crystal & space group & case & functional & computed widest gap near the Fermi level [eV] & computed gap between filled and empty levels [eV] \\
\hline
K2HgGeSe4 & I-42m & S substituting for Se, 1 in 16 & HSE06 & 2.522 & 2.522 \\